First-principles data

Task: estimate the HSE06 result for CsF₆KTe (P312, trigonal) (+2.4% [0001]/[11-20] shear strain).
Answer: average distance from each atom to its closest neighbor 2.245 Å, min. K–1NN distance 2.663 Å and distance from potassium to the furthest atom in its first coordination sphere 2.679 Å

Task: estimate the r2SCAN result for BSb₂Ti₂Zr₄ (Amm2, orthorhombic) (+2% biaxial strain parallel to (100), zero out-of-plane strain).
Answer: average distance from each atom to its closest neighbor 2.714 Å, min. Zr–1NN distance 2.579 Å and distance from zirconium to the furthest atom in its first coordination sphere 3.131 Å

Task: estimate the r²SCAN+rVV10 result for GePtS₂Te₂ (P-3m1, trigonal) (with the lattice vectors of GeSnS₂Te₂).
Answer: average distance from each atom to its closest neighbor 2.579 Å and average Pt-site bond length (6 nearest neighbors) 2.654 Å

Q: What does HSE06 give for In3Al2PSb4 (Cm) (+4.5% shear strain between [010] and [001])?
A: The average distance from each atom to its closest neighbor is 2.611 Å, the min. P–1NN distance is 2.392 Å and the distance from phosphorus to the furthest atom in its first coordination sphere is 2.594 Å.